Computed values

HSE06 on r²SCAN geometries predicts that an O atom (bonded to 2 In, 1 Ga and 1 Zn; 3.82 Å from the defect) at an O vacancy (charge +2; the missing O was bonded to 2 In, 1 Ga and 1 Zn; nearest metals Zn at 1.9 Å, Ga at 2.0 Å, In at 2.3 Å, In at 3.1 Å and In at 3.6 Å) in underdense amorphous InGaZnO₄ of density 5.24 g/cm³ (remark: such values missed their lab check; a learned potential made the glass; includes a lasting rearrangement of the glass) has a ¹⁷O quadrupolar coupling constant C_Q of -3.45 MHz.